First-principles data

When orthorhombic TlBi4O4Cl7 (C2221) is calculated with r2SCAN meta-GGA, the cell volume per atom is 22 Å^3/atom. We ran DFT (PBEsol) on trigonal YCu2P2 (P-3m1) and found that its cell volume per atom is 16 Å^3/atom.